Simulation summary

1. Ta impurity in the Σ5 (001) twist GB of bcc Mo, solute on the Mo site 3.4 Å away from the interface plane, boundary area of 0.99 nm² per solute atom: r2SCAN (remark: this method missed its lab check) segregation energy relative to a substitutional site in bulk Mo (negative = favorable segregation) 0.11 eV